InGaZnO4 in the amorphous phase, In atom (neighbours O at 2.00, 2.13 and 2.15 Å; H at 1.73 Å; nearest metal Zn at 3.29 Å; 1.73 Å from the defect) at an O vacancy holding one H (charge -1; as H on metal; the missing O was bonded to 3 In and 1 Zn; nearest metals Zn at 1.5 Å, Zn at 1.7 Å, Zn at 1.8 Å, Zn at 2.4 Å and Zn at 3.2 Å) by HSE06 on r2SCAN geometries (remark: such values missed their lab check, which had only other elements; a learned potential made the glass; metals trap two of the electrons, and in HSE06 such forms are almost never as stable as charge +1; includes a lasting rearrangement of the glass) → ¹¹⁵In C_Q -434 MHz, η (EFG) 0.24